Simulation summary

With r2SCAN meta-GGA, we obtain for MgCu2-type Co<sub>2</sub>La (remark: doubtful: two programs disagree under PBEsol) a total magnetic moment per atom of 0.52 μB/atom.
With HSE06 hybrid DFT, we obtain for a (001) slab of CuNi<sub>2</sub> (space group I4<sub>1</sub>/amd, no. 141) (slab thickness = 5.2 Å) (remark: doubtful) a total magnetic moment per atom of 0.58 μB/atom.
With r2SCAN+rVV10, we obtain for a (100) slab of MnO<sub>8</sub>Sb<sub>2</sub>V (space group Cmmm, no. 65) (slab thickness = 9.7 Å) a total magnetic moment per atom of 0.28 μB/atom.
With HSEsol, we obtain for a (10-10) slab of BrEu<sub>2</sub>P (space group R-3m, no. 166) (slab thickness = 3.6 Å) a total magnetic moment per atom of 3.49 μB/atom.
With DFT-LDA, we obtain for O<sub>4</sub>RhSr (space group C2/c, no. 15) a total magnetic moment per atom of 0.28 μB/atom.
With HSE06 hybrid DFT, we obtain for a (010) slab of AlFe<sub>2</sub>Pt<sub>3</sub> (space group Cmmm, no. 65) (slab thickness = 5.8 Å) a total magnetic moment per atom of 1.20 μB/atom.
Calculations on a (110) slab of CoFe<sub>2</sub> (space group I4/mmm, no. 139) (slab thickness = 5.9 Å) with HSE06 hybrid DFT (remark: doubtful: the cells may be in different spin or electronic states, so their differences needn't come from the stated change) yield a total magnetic moment per atom of 2.62 μB/atom.
With DFT (PBEsol), we obtain for MnCoZn2 (space group I4/mmm) a total magnetic moment per atom of 1.09 μB/atom.
Calculations on Co<sub>6</sub>PdRh (space group Amm2, no. 38) with DFT (PBEsol) yield a total magnetic moment per atom of 1.39 μB/atom.
With HSE06 hybrid DFT, we obtain for a (010) slab of BaF<sub>8</sub>Mo<sub>2</sub> (space group Immm, no. 71) (slab thickness = 4.2 Å) (remark: not the ground state) a total magnetic moment per atom of 0.55 μB/atom.
With r2SCAN meta-GGA, we obtain for Co<sub>4</sub>FeNi<sub>6</sub>Pt (space group Immm, no. 71) a total magnetic moment per atom of 1.28 μB/atom.
Calculations on the (100) surface of Pt2Ni (space group I4/mmm) (6.8 Å film) with r2SCAN meta-GGA yield a total magnetic moment per atom of 0.63 μB/atom.
Calculations on a (100) slab of MoO<sub>6</sub>V<sub>2</sub> (space group P4<sub>2</sub>/mnm, no. 136) (slab thickness = 9.3 Å) with r2SCAN+rVV10 yield a total magnetic moment per atom of 0.33 μB/atom.
With HSE06 hybrid DFT, we obtain for hexagonal GeMn<sub>3</sub> a total magnetic moment per atom of 3.17 μB/atom. In experiments on GeMn3 (D0_22, I4/mmm), the saturation moment per atom is 0.23 μB (298 K, composition Mn3.4Ge).
With DFT (PBEsol), we obtain for TiCoNiGa (space group F-43m) a total magnetic moment per atom of 0.05 μB/atom.
With r2SCAN+rVV10, we obtain for GaMoO<sub>3</sub> (space group C2/c, no. 15) (remark: not the ground state) a total magnetic moment per atom of 0.60 μB/atom.